1. rocksalt CTa, ruthenium-for-tantalum substitution, 1 in 16: PBEsol electronic density of states near the Fermi level (within about 0.4 eV) 0.347 states/eV per atom
2. tetragonal Pd5SiTi (P4/mmm): LDA electronic density of states near the Fermi level (within about 0.4 eV) 0.580 states/eV per atom
3. PtAu2Zn (P4mm), Hg substituting for Zn, 1 in 8: LDA electronic density of states near the Fermi level (within about 0.4 eV) 0.308 states/eV per atom
4. Ba2SrPd (Immm): rMGGAC electronic density of states near the Fermi level (within about 0.4 eV) 0.770 states/eV per atom
5. monoclinic Ag2Cu3NiSn2 (Pm): HSE06 electronic density of states near the Fermi level (within about 0.4 eV) 0.278 states/eV per atom
6. hexagonal As3Sr5 (P6_3/mcm), barium-for-strontium substitution (3-fold site), 1 in 20: HSE06 electronic density of states near the Fermi level (within about 0.4 eV) 0.205 states/eV per atom
7. trigonal BiGa8N8Ti15 (P3m1): r2SCAN electronic density of states near the Fermi level (within about 0.4 eV) 0.455 states/eV per atom
8. rhombohedral AgCu3HfIn4Mg4Zr3 (R3m): PBEsol (remark: doubtful) electronic density of states near the Fermi level (within about 0.4 eV) 0.514 states/eV per atom
9. L12 Ir3Nb, silver-for-niobium substitution, 25% Ag: r2SCAN electronic density of states near the Fermi level (within about 0.4 eV) 0.683 states/eV per atom
10. tetragonal CoPt3Si4Zr2 (P-4m2), neutral silicon vacancy (site 2 of 3), 40-atom cell: HSE06 electronic density of states near the Fermi level (within about 0.4 eV) 0.302 states/eV per atom, spin polarisation of the electronic states near the Fermi level 3.79 %, largest on-site spin moment 1.499 μ_B
11. Ca5Ag (C2/m), neutral Ca vacancy (10-fold site), 36-atom cell: PBEsol electronic density of states near the Fermi level (within about 0.4 eV) 1.099 states/eV per atom
12. orthorhombic Ga2O4V (Imma), neutral interstitial oxygen, 28-atom cell: r2SCAN electronic density of states near the Fermi level (within about 0.4 eV) 0.185 states/eV per atom, total spin magnetic moment of the cell 0.001 μ_B, largest on-site spin moment 2.181 μ_B
13. trigonal BiInSn (P3m1): PBEsol electronic density of states near the Fermi level (within about 0.4 eV) 0.541 states/eV per atom
14. monoclinic IrO4Ru (P2_1/c): PBEsol electronic density of states near the Fermi level (within about 0.4 eV) 0.557 states/eV per atom, excess enthalpy over a mechanical mixture of Pa-3 RuO2 and Pa-3 IrO2 -10.95 meV per atom
15. trigonal HfS2Se2Ta (P-3m1), iodine-for-selenium substitution, 1 in 8: optPBE-vdW electronic density of states near the Fermi level (within about 0.4 eV) 0.331 states/eV per atom
16. monoclinic Nb5Ta2 (C2/m), molybdenum-for-niobium substitution (next to 9 Nb and 5 Ta), 1 in 20: PBEsol electronic density of states near the Fermi level (within about 0.4 eV) 1.304 states/eV per atom